Computed values

We ran HSE06 on Ta2Nb2As7P [P1] (remark: doubtful: it includes the strain energy of another functional's geometry) and found that its E_mix (ref. TaNbAs4 and TaNbP4, both Cm) is 7.847 meV atom⁻¹.
When Ta2Nb2As3P5 [P1] is calculated with optB88-vdW (remark: doubtful: it includes the strain energy of another functional's geometry), the E_mix (ref. TaNbAs4 and TaNbP4, both Cm) is 18.57 meV atom⁻¹.